DFT results

monoclinic K₅U₂O₄F₉ [C2/c]
functional: DFT (r2SCAN)
shear modulus: 16.1 GPa
elastic modulus: 42.2 GPa
Poisson's ratio ν: 0.31
ρ_calc: 4.43 g/cm³
incompressibility K: 36.4 GPa
universal elastic anisotropy (A_U): 0.19
experiment: K5U2O4F9 (phase not stated): density 4.379 g/cm³ (293 K, triclinic)

LaRhSi2 [Cmcm]
functional: DFT (r2SCAN)
shear modulus: 51.3 GPa
elastic modulus: 135 GPa
Poisson's ratio ν: 0.31
ρ_calc: 6.40 g/cm³
incompressibility K: 120 GPa
universal elastic anisotropy (A_U): 0.28